Calculated properties

gaseous AlH(NiPr2), name: (diisopropylamido)hydridoaluminium by binary-encounter-Bethe (BEB) theory on Hartree-Fock orbitals with an ωB97M-V threshold (remark: this method missed its lab check) -> maximum of the total ionization cross section σ_ion(E) for electron collisions 21.5 Å²